{"formula": "hexagonal Fe4 Ga1 Ir3", "sg": "P-6m2, no. 187", "xc": "r2SCAN meta-GGA", "spin-spiral stabilization energy relative to the most stable collinear configuration [meV per magnetic atom]": 0.0, "spin-spiral rotation angle per unit length [° per nm]": 0, "deviation from collinearity of the nearest mutually rotated spins in the spin spiral [degrees]": 0.00, "fractional lowering of the spin-twist energy by competing exchange [%]": 25}
{"formula": "Cu5FeSc2Ga4O13", "sg": "P-6m2", "xc": "r²SCAN+U", "spin-spiral stabilization energy relative to the most stable collinear configuration [meV per magnetic atom]": 22.8, "spin-spiral rotation angle per unit length [° per nm]": 775, "spin-spiral period [Å]": 5, "deviation from collinearity of the nearest mutually rotated spins in the spin spiral [degrees]": 60}